MACE-MPA-0 (machine-learned potential) predicts that TaNb2Al9 [Immm] has a shear modulus (Hill average) of 116.5 GPa, a Young's modulus (Hill average) of 281.4 GPa, a Poisson's ratio (Hill average) of 0.208, a longitudinal speed of sound in a polycrystal of 7.591 km/s, a transverse speed of sound in a polycrystal of 4.608 km/s and an elastic Debye temperature of 609.6 K.

PET-MAD-S 1.6+D3(BJ) (machine-learned potential) predicts that Ga8Al2As3PSb6 [P1] has a shear modulus (Hill average) of 35.29 GPa, a Young's modulus (Hill average) of 88.24 GPa, a highest zone-centre vibration of the computed cell of 375.4 cm⁻¹ and an energy of mixing from Ga4AlAs2Sb3 and Ga4AlP2Sb3 in the Cm structure of -1.426 meV/atom.

PET-MAD-S 1.6 (machine-learned potential) predicts that hexagonal As4Be3La2 [P-6m2] has a shear modulus (Hill average) of 28.48 GPa, a Young's modulus (Hill average) of 74.30 GPa, an elastic constant C11 of 119.1 GPa, an elastic constant C12 of 50.39 GPa, an elastic constant C13 of 27.46 GPa and an elastic constant C33 of 122.2 GPa.

MACE-MPA-0 (machine-learned potential) gives monoclinic GeHf2O8Si [C2/m] a shear modulus (Hill average) of 115.7 GPa, a Young's modulus (Hill average) of 293.8 GPa, a highest zone-centre vibration of the computed cell of 801.8 cm⁻¹, a Poisson's ratio (Hill average) of 0.270, a longitudinal speed of sound in a polycrystal of 6.952 km/s and a transverse speed of sound in a polycrystal of 3.903 km/s.